DFT results

Within PBEsol on HSE06 geometries, Sc on Hf's site next to Si on Hf's site in monoclinic HfO2 in P21/c (charge 0, spin 1/2, about C1 symmetry, nucleus: Si with 5 O at 1.67 to 1.84 Å, part of the defect, 1.73 Å from the atom with the most spin) (remark: a lower, rearranged state exists) is found to have a ∫(ρ↑ − ρ↓) dV over the atom's Voronoi cell of -0.002 electrons.